DFT results

We ran RPBE on hexagonal MoN (space group P6₃/mmc, no. 194) (+1.6% uniaxial deformation along [0001]) and found that its density of states within about 0.2 eV of the Fermi energy is 0.384 states/eV per atom. When trigonal Fe₂CoNi (space group P3m1, no. 156) is calculated with GGA-PBEsol, the density of states within about 0.2 eV of the Fermi energy is 1.760 states/eV per atom and the average Fermi velocity is 2.126 10⁵ m/s. When tetragonal VTaNb₂N₄ (space group P4/mmm, no. 123) is calculated with GGA-PBE, the density of states within about 0.2 eV of the Fermi energy is 0.539 states/eV per atom, the spin polarisation of the electronic states near the Fermi level is 9.79 % and the maximum local spin moment is 0.871 μB. When Sb2CO (space group P-6m2) (at 15 GPa) is calculated with GGA-PBE, the density of states within about 0.2 eV of the Fermi energy is 0.332 states/eV per atom and the average Fermi velocity is 5.892 10⁵ m/s. When monoclinic CaHfPd₄P₄ (space group C2/m, no. 12) (+2% uniaxial deformation along [010]) is calculated with GGA-PBE, the density of states within about 0.2 eV of the Fermi energy is 0.329 states/eV per atom, the total energy per atom referenced to zero strain is 2.527 meV per atom and the σ (uniaxial, tension positive) is 2.372 GPa. When tetragonal Zr₂NSe (space group P4/mmm, no. 123) is calculated with optB88-vdW, the density of states within about 0.2 eV of the Fermi energy is 0.615 states/eV per atom and the average Fermi velocity is 7.030 10⁵ m/s. We ran LDA on hexagonal MgBi (space group P6̄m2, no. 187) and found that its density of states within about 0.2 eV of the Fermi energy is 0.505 states/eV per atom and its average Fermi velocity is 10.39 10⁵ m/s. When orthorhombic Ni₃Ag₃Sn₂ (space group Pmm2, no. 25) is calculated with optB88-vdW, the density of states within about 0.2 eV of the Fermi energy is 0.621 states/eV per atom.